According to LAK on r²SCAN geometries, an In atom (with a share of the trapped electrons; neighbours O at 2.06, 2.11 and 2.13 Å; nearest metal In at 2.86 Å; 5.0 Å from the defect) at interstitial H (charge -1; as a hydroxyl; nearest metals Zn at 2.4 Å, In at 2.6 Å, In at 3.0 Å, Ga at 3.2 Å and Ga at 3.2 Å) in low-density amorphous InGaZnO4 (5.24 g/cm³) (remark: such values missed their lab check, which had only other elements; a learned potential made the glass; metals trap two of the electrons, and in HSE06 such forms are almost never as stable as charge +1; includes a lasting rearrangement of the glass) has a quadrupole coupling C_Q of ¹¹⁵In of 299 MHz and a field-gradient asymmetry η of 0.59.